Calculated properties

Sb_5/TiC(100) (clean surface), unreacted with the surface | RPBE (remark: the same calculation in r2SCAN+rVV10 missed its lab check) | energy of the heaped or upright form relative to the flat-lying form: 0.91 eV
Ti_4/m-HfO2(-111) (clean surface), unreacted with the surface | DFT (PBEsol) (remark: the same calculation in r2SCAN+rVV10 missed its lab check) | energy of the heaped or upright form relative to the flat-lying form: 0.44 eV
Rh_6/m-ZrO2(-111) (clean surface), unreacted with the surface | HSE06+D3(BJ)//r2SCAN+rVV10 (remark: the same calculation in r2SCAN+rVV10 missed its lab check) | energy of the heaped or upright form relative to the flat-lying form: -0.89 eV
a 3-atom In cluster on θ-TaN(0001), with a full layer of NH in the places of the next N, unreacted with the surface | RPBE (remark: the same calculation in r2SCAN+rVV10 missed its lab check; an idealized termination) | energy of the heaped or upright form relative to the flat-lying form: -0.10 eV
a 3-atom Ir cluster on fluorinated α-Al2O3(0001), with 15.3 bridging F per nm², unreacted with the surface | r2SCAN+rVV10 (remark: this method missed its lab check) | energy of the heaped or upright form relative to the flat-lying form: -0.20 eV
Sn_5/RuO2(110) (clean surface), unreacted with the surface | RPBE (remark: the same calculation in r2SCAN+rVV10 missed its lab check; the slab's magnetism may be an artefact) | energy of the heaped or upright form relative to the flat-lying form: 1.08 eV
Mn_4/MgO(100) (clean surface), unreacted with the surface | rev-vdW-DF2 (remark: the same calculation in r2SCAN+rVV10 missed its lab check) | energy of the heaped or upright form relative to the flat-lying form: -0.34 eV
adsorbed Pd cluster of size n = 4 on an isolated MoS2 monolayer with a 1/16 fraction of S vacancies in its top S plane, unreacted with the surface | DFT (PBEsol) (remark: the same calculation in r2SCAN+rVV10 missed its lab check; the flat form isn't level) | energy of the heaped or upright form relative to the flat-lying form: 0.54 eV
Mg_4/ZnO(10-10) (wurtzite, bare surface), unreacted with the surface | r2SCAN+rVV10 (remark: this method missed its lab check; rests on an intact structure that is metastable against reacting with the surface; the flat form isn't level) | energy of the heaped or upright form relative to the flat-lying form: 0.17 eV
a 5-atom In cluster on monolayer MoTe2, unreacted with the surface | r2SCAN+rVV10 (remark: this method missed its lab check) | energy of the heaped or upright form relative to the flat-lying form: 0.12 eV
Al_4 on a bare (110)-oriented rutile TiO2 substrate, unreacted with the surface | rev-vdW-DF2 (remark: the same calculation in r2SCAN+rVV10 missed its lab check; an atom lies within the surface; the lowest form lies wholly beneath the top layer; the two forms lie at unlike depths, so it's no preference of shape; depends on the slab's thickness) | energy of the heaped or upright form relative to the flat-lying form: 2.51 eV
Pt_6/NiAl(110) (clean surface), unreacted with the surface | RPBE (remark: the same calculation in r2SCAN+rVV10 missed its lab check; a larger cell may hold a lower, longer shape) | energy of the heaped or upright form relative to the flat-lying form: 0.76 eV